- Y3PTe2 in P-3m1: r2SCAN+SOC volume per atom 27 Å³ per atom
- (010)-oriented AlCuSeTe surface in Cc, 8.2 Å film: HISS computed minimum vertical band gap 2.837 eV
- Fe3Al in P63/mmc, (10-10) surface, 8.8 Å film: HSE06 workfunction 4.4 eV
- Zn3CdMg2O6 in Pm, neutral interstitial cadmium, 24-atom cell: DD-RSH-CAM (remark: doubtful) computed widest band gap in the vicinity of the Fermi level 2.063 eV